Simulation summary

compound & case & method & remark & result \\
\hline
Me-amd adsorbed on Si-terminated NiSi2(111) precovered with 15.6 Ni per nm² & 1.15 nm² cell, Me-amd: N,N'-dimethylacetamidinate & rev-vdW-DF2 & - & minimum adsorbate–surface N–Ni distance 1.91 angstrom; minimum adsorbate–surface N–Si distance 1.85 angstrom; maximum C-N bond length within the adsorbate 1.47 angstrom; intra-adsorbate C–C bond length 1.50 angstrom \\
surface-bound Ni(CH3N(CH3)CH2CHN(CH3)CH3)Cl2 on nickel (111) & - & rev-vdW-DF2 & some starts fell apart, so it may be short-lived & minimum adsorbate–surface N–Ni distance 2.03 angstrom \\